{"compound": "tetragonal Zn2CrO4", "space_group": "I-42d", "method": "r2SCAN+U", "volumetric mass density [g/cm³]": 4.83, "ΔE vs. competing phases [meV/atom]": 123}
{"compound": "PdAsS", "space_group": "P213", "method": "PBE", "volumetric mass density [g/cm³]": 6.49, "ΔE vs. competing phases [meV/atom]": -52, "atomization energy per atom [eV atom⁻¹]": 3.61, "electronic density of states at the Fermi level N(EF) [per eV per atom]": 0.52}
{"compound": "Heusler Ru2TaGa", "space_group": "Fm-3m", "method": "r2SCAN", "volumetric mass density [g/cm³]": 12.93, "atomization energy per atom [eV atom⁻¹]": 6.50, "electronic density of states at the Fermi level N(EF) [per eV per atom]": 0.016}
{"compound": "hexagonal MgRh6As4", "space_group": "P-6m2", "method": "PBE", "volumetric mass density [g/cm³]": 9.17, "ΔE vs. competing phases [meV/atom]": 9, "atomization energy per atom [eV atom⁻¹]": 4.86, "electronic density of states at the Fermi level N(EF) [per eV per atom]": 0.53}
{"compound": "orthorhombic CoB2", "space_group": "Pnma", "method": "r2SCAN", "volumetric mass density [g/cm³]": 5.48, "ΔE vs. competing phases [meV/atom]": 261, "atomization energy per atom [eV atom⁻¹]": 5.63, "electronic density of states at the Fermi level N(EF) [per eV per atom]": 0.39}
{"compound": "hexagonal NdBeSi", "space_group": "P6_3/mmc", "method": "PBE", "volumetric mass density [g/cm³]": 5.24, "ΔE vs. competing phases [meV/atom]": -55, "electronic density of states at the Fermi level N(EF) [per eV per atom]": 0.56}
{"compound": "hexagonal ScMn6GaGe5", "space_group": "P-6m2", "method": "r2SCAN", "volumetric mass density [g/cm³]": 7.21, "ΔE vs. competing phases [meV/atom]": 15, "atomization energy per atom [eV atom⁻¹]": 3.79, "electronic density of states at the Fermi level N(EF) [per eV per atom]": 0.38}
{"compound": "T′-Pr2CuO4", "method": "PBE", "volumetric mass density [g/cm³]": 6.77, "ΔE vs. competing phases [meV/atom]": 0, "electronic density of states at the Fermi level N(EF) [per eV per atom]": 0.11}
{"compound": "Nd2SbO2", "space_group": "I4/mmm", "method": "r2SCAN", "volumetric mass density [g/cm³]": 6.72, "ΔE vs. competing phases [meV/atom]": -36, "electronic density of states at the Fermi level N(EF) [per eV per atom]": 0.14}
{"compound": "monoclinic ZnMnSi2O6", "space_group": "C2/c", "method": "r2SCAN+U", "volumetric mass density [g/cm³]": 3.92, "ΔE vs. competing phases [meV/atom]": 9}
{"compound": "orthorhombic ZrTaSi", "space_group": "Pnma", "method": "PBE", "volumetric mass density [g/cm³]": 9.21, "atomization energy per atom [eV atom⁻¹]": 7.03, "electronic density of states at the Fermi level N(EF) [per eV per atom]": 0.62}
{"compound": "orthorhombic CrTiOBr7", "space_group": "Fmm2", "method": "PBE", "volumetric mass density [g/cm³]": 2.29, "ΔE vs. competing phases [meV/atom]": 47, "atomization energy per atom [eV atom⁻¹]": 3.26}
{"compound": "monoclinic Sr2MnWO6", "space_group": "P2_1/c", "experimental value": "Sr2MnWO6 (cubic, (NH4)3FeF6 type, Fm-3m): density = 6.59 g/cm³ (calculated from lattice constant)", "method": "PBEsol", "volumetric mass density [g/cm³]": 6.74}
{"compound": "tetragonal Nd2Th3O9", "space_group": "I-4m2", "method": "r2SCAN", "volumetric mass density [g/cm³]": 8.49, "ΔE vs. competing phases [meV/atom]": 54}
{"compound": "orthorhombic GeH4", "space_group": "Imm2", "method": "r2SCAN+D4", "volumetric mass density [g/cm³]": 2.21, "ΔE vs. competing phases [meV/atom]": 226}
{"compound": "monoclinic Mn2F5", "space_group": "P2_1", "experimental value": "Mn2F5 (phase not stated): density = 3.86 g/cm³ (powder, directly measured, not X-ray)", "method": "r2SCAN+U+rVV10", "volumetric mass density [g/cm³]": 3.99, "ΔE vs. competing phases [meV/atom]": -3}
{"compound": "CoMnN2", "space_group": "P-4m2", "method": "r2SCAN", "volumetric mass density [g/cm³]": 5.75, "ΔE vs. competing phases [meV/atom]": 58, "atomization energy per atom [eV atom⁻¹]": 4.62, "electronic density of states at the Fermi level N(EF) [per eV per atom]": 0.21}
{"compound": "BaAgP7", "space_group": "P21", "method": "r2SCAN", "volumetric mass density [g/cm³]": 3.32, "ΔE vs. competing phases [meV/atom]": 51, "atomization energy per atom [eV atom⁻¹]": 3.54}
{"compound": "Mn4TiO6", "space_group": "I-4", "method": "r2SCAN+U", "volumetric mass density [g/cm³]": 4.06, "ΔE vs. competing phases [meV/atom]": 179}
{"compound": "BP", "space_group": "P63mc", "experimental value": "BP (F-43m): cohesive energy = 229 kcal/mol (four-coordinate structure); BP (sphalerite, F-43m): density = 2.9 g/cm³ (low-temperature form)", "method": "PBE", "volumetric mass density [g/cm³]": 2.95, "atomization energy per atom [eV atom⁻¹]": 5.29}
{"compound": "tetragonal Pt4AlSi", "space_group": "I4_1/amd", "method": "r2SCAN", "volumetric mass density [g/cm³]": 14.78, "ΔE vs. competing phases [meV/atom]": -24, "atomization energy per atom [eV atom⁻¹]": 6.03, "electronic density of states at the Fermi level N(EF) [per eV per atom]": 0.15}
{"compound": "orthorhombic Sc2RhPtGe2", "space_group": "Pnma", "method": "r2SCAN", "volumetric mass density [g/cm³]": 8.57, "ΔE vs. competing phases [meV/atom]": 62, "atomization energy per atom [eV atom⁻¹]": 5.53, "electronic density of states at the Fermi level N(EF) [per eV per atom]": 0.44}
{"compound": "tetragonal Cs4CoO4", "space_group": "I-42m", "method": "PBE", "volumetric mass density [g/cm³]": 3.67, "atomization energy per atom [eV atom⁻¹]": 3.44}
{"compound": "monoclinic NaHf2VF11", "space_group": "C2/m", "method": "r2SCAN+U", "volumetric mass density [g/cm³]": 4.94, "ΔE vs. competing phases [meV/atom]": -16}